DFT results

When Pt [Fm-3m] is calculated with DFT (PBEsol), the volumetric mass density is 21.57 g/cc, the average nearest-neighbor distance is 2.769 Å, the a-axis length is 3.917 Å and the average distance from the Pt site to its 12 nearest neighbors is 2.769 Å. In experiments on Pt (Fm-3m), the density is 21.45 g/cm³ (native platinum) and a = 3.923 Å (fcc, 298 K, X-ray diffraction).

We ran r²SCAN+D3(BJ) on triclinic C12H4Sb2Se2 [P-1, No. 2] and found that its volumetric mass density is 3.315 g/cc, its average nearest-neighbor distance is 1.390 Å, its a-axis length is 3.442 Å, its lattice constant b is 9.511 Å, its lattice constant c is 17.55 Å and its average distance from the Sb site to the atoms in its nearest-neighbour shell is 2.085 Å.